Crystal & Space group & Theory & Compression modulus [GPa] \\
\hline
rhombohedral barium fluosilicate & R-3 & PET-MAD-S 1.6 (machine-learned potential) & 28 \\